DFT results

## tetragonal Cu2GaPt (P4/mmm, #123)
DFT-r2SCAN results
V/N: 13.1 Å^3/atom

## EuClF (P4/nmm)
DFT-HSE06 results
calculated band gap: 3.12 eV

## orthorhombic La2MgRh2 (Immm, #71)
DFT-r2SCAN results
reflectivity at 450 nm: 48 %
reflectivity at 550 nm: 47 %
reflectivity at 633 nm: 49 %
reflectivity at 650 nm: 50 %

## cubic CuScZnZr (F-43m, #216)
DFT-r2SCAN results
density of electronic states at ε_F: 0.70 per eV per atom